First-principles data

formula	space group	theory	calculated direct gap Eg^dir [eV]
Mn3Se2S	R-3m, No. 166	r2SCAN+rVV10	1.76